{"formula": "Zr₂B", "sg": "R3m", "case": "neutral Zr vacancy (site 2 of 4), 24 atoms per supercell", "xc": "r2SCAN-L", "density of states N(E) averaged over approximately EF ± 0.4 eV [states/eV per atom]": 0.835}
{"formula": "ordered Fe₅Sn₀.₅Si₀.₅", "sg": "C2/m", "xc": "PBEsol", "density of states N(E) averaged over approximately EF ± 0.4 eV [states/eV per atom]": 0.967, "spin polarisation of the electronic states near the Fermi level [%]": -11.64, "maximum local spin moment [μ_B]": 2.338, "E_mix (ref. Fe₅Sn and Fe₅Si, both Cmmm) [meV atom⁻¹]": 39.66}
{"formula": "SnPt₄Sc₅", "sg": "P4/mmm", "case": "Zr on the Sc site (site 3 of 3), 1 of 20 replaced", "xc": "r2SCAN+SOC", "remark": "doubtful: it includes the strain energy of another functional's geometry", "substitutional energy [eV]": 0.6}
{"formula": "V3W5", "sg": "Im-3m", "case": "Mo substituting for W (next to 8 W), 1 in 20", "xc": "PET-OMat-S (machine-learned potential)", "substitutional energy [eV]": 0.0}
{"formula": "Al₂Cd₅ZnPt₈", "sg": "Amm2", "xc": "r2SCAN", "Cd–neighbour distance averaged over the 12 closest atoms [Å]": 2.849}
{"formula": "TaCl₄ (tantalum tetrachloride)", "sg": "C2/m", "case": "neutral Cl vacancy (site 3 of 3), 40 atoms per supercell", "xc": "LDA", "remark": "doubtful: the moment doesn't fit the electron count, so bands are partly filled on this k-mesh", "cell spin magnetic moment [μ_B]": 0.850, "maximum local spin moment [μ_B]": 0.268}
{"formula": "Rh₅Cr₂(001)", "sg": "C2/c", "case": "6.7 Å slab", "xc": "r2SCAN", "remark": "doubtful", "density of states N(E) averaged over approximately EF ± 0.2 eV [states/eV per atom]": 1.059, "spin polarisation of the electronic states near the Fermi level [%]": 39.84, "maximum local spin moment [μ_B]": 3.405}
{"formula": "LaYNiCu", "sg": "F-43m", "case": "(110) surface, 9.8 Å film", "xc": "HSE06", "electron work function [eV]": 2.8}